First-principles data

## Ca8Mn3N8 in C2/m
DFT (r2SCAN) results
K0: 79 GPa

## TiFeCoAl in F-43m
DFT (r2SCAN) results
K0: 207 GPa

## Mg2CdZn2Se5 in Cmc21
r2SCAN+rVV10 results
K0: 57 GPa

## TiPo in P63/mmc
DFT (r2SCAN) results
K0: 51 GPa

## MnSb2O4 in P42/mbc
r2SCAN+U results
K0: 47 GPa

## W2Fe3P in P63/mmc
DFT (PBEsol) results
K0: 293 GPa

## I-copper tungsten sulfide
r2SCAN+rVV10 results
K0: 32 GPa

## AgMg2InSe4 in Pmn21
DFT (r2SCAN) results
K0: 49 GPa

## Sc2GeCl2 in R-3m
r2SCAN+D4 results
K0: 29 GPa

## CaGa2Te4 in I422
DFT (r2SCAN) results
K0: 29 GPa

## scandium disilicate in P21/c
DFT (r2SCAN) results
K0: 160 GPa

## Li2SrHfF8 in I-4, without spin polarization
r2SCAN+U results
K0: 76 GPa